Calculated properties

compound  symmetry  case  theory  remark  result
rhombohedral ordered Sc$_{0.8}$Al$_{0.2}$N  R$\bar{3}$m  -  MACE-MPA-0+D3(BJ) (machine-learned potential)  -  softest optical mode frequency at q = 0 (negative if unstable) 134.0 cm^-1
trigonal Al$_{3}$As$_{2}$P  P3m1  -  PBEsol0  -  computed bandgap energy 2.75 eV
tetragonal Co$_{2}$TaTi  P4/mmm  -  PBEsol  not the ground state  density of states within about 0.2 eV of the Fermi energy 1.375 states/eV per atom; mean magnitude of the group velocity on the Fermi surface 2.904 10⁵ m/s; spin polarization around the Fermi energy -3.04 %; largest single-site spin moment (m$_{max}$) 0.753 μB
CsCl-type MoTa  -  -  PBE  -  c$_{44}$ 67.67 GPa; ν$_{H}$ 0.346; longitudinal wave speed c$_{L}$ in a polycrystal 5.067 km s⁻¹; aggregate shear-wave velocity V$_{S}$ 2.462 km s⁻¹; Debye characteristic temperature from elastic data 320.9 K
orthorhombic ordered AlP$_{0.75}$As$_{0.25}$  Amm2  -  SevenNet-l3i5 (machine-learned potential)  without LO-TO splitting  highest phonon wavenumber at q = 0 (without LO–TO splitting) 403 cm^-1
ST12 Ge  -  -  LDA  -  computed bandgap energy 0.19 eV
hexagonal N$_{3}$NbTa$_{2}$  P$\bar{6}$  -  MACE-MPA-0 (machine-learned potential)  -  mean atomic volume 11.4 Å3/atom
HfSSe  -  2D sheet  HSE06  -  VBM depth below vacuum 6.21 eV